| Crystal | System | Theory | Remark | Segregation energy from the ninth to the top atomic layer, negative if favourable [eV] | ΔE(9→2), negative when favorable [eV] | Segregation energy from the ninth to the third atomic layer (between the dimer rows), negative if favourable [eV] | Third-layer segregation energy under a dimer row, referenced to the ninth layer, negative if favourable [eV] | Segregation energy from the ninth to the fourth atomic layer (between the dimer rows), negative if favourable [eV] | E_seg(9→4), site below a dimer row, negative = favourable [eV] |
|---|---|---|---|---|---|---|---|---|---|
| hydrogen-terminated Si(001)-2×1 surface, in-plane strain +3.0% (positive = tensile) | neutral Pb atom on Si's site, 2.51 nm² slab cell | rev-vdW-DF2//r2SCAN+rVV10 | r2SCAN+rVV10 missed its lab check | -0.05 | -0.29 | -0.39 | 0.14 | -0.26 | 0.20 |